bare W(110) slab, C atom (in C3NiO3; bonded to O and Ni) of the adsorbed product of the step Ni(CO)4 → Ni(CO)3* + CO*, 0.88 nm⁻² coverage by r²SCAN ΔSCF on r²SCAN+rVV10 geometries (remark: not checked against measurements; the product may have lower forms) → C 1s CLS with the bare substrate's work function added, vs. gaseous Ni(CO)₄ (C site bonded to O and Ni) -3.13 eV, initial-state part of the C 1s shift (relative to C bonded to O and Ni in gaseous Ni(CO)4, after adding the adsorbate-free surface's work function) -0.20 eV, final-state (screening) part of the C 1s shift (relative to C bonded to O and Ni in gaseous Ni(CO)4, after adding the adsorbate-free surface's work function) -2.93 eV
bare Co(0001) slab, C atom (in C11H10Co2O5; bonded to O and Co, and to 3 Co of the surface; one of 3 alike) of the adsorbed product of the step CCTBA → CO* + C11H10Co2O5* (CCTBA dissociates at its Co-C bond), 1.19 nm⁻² coverage by PBEsol ΔSCF on r²SCAN+rVV10 geometries (remark: not checked against measurements; the product may have lower forms) → core-level C 1s binding-energy shift (relative to C bonded to O and Co in gaseous CCTBA, a mean over 6 such atoms, after adding the adsorbate-free surface's work function) -2.50 eV